Computed values

Calculations on In2Si (C2/m) with PBEsol yield an average distance from the Si site to its 12 nearest neighbors of 3.071 Å. Calculations on Si3Al5 (Cmmm) (in the unit cell of Ga3Al5) with r²SCAN yield an average distance from the Si site to its 12 nearest neighbors of 2.855 Å.